When HfTaC2 [Pm] is calculated with rev-vdW-DF2 (remark: doubtful: it includes the strain energy of another functional's geometry), the formation energy is -0.91 eV/atom.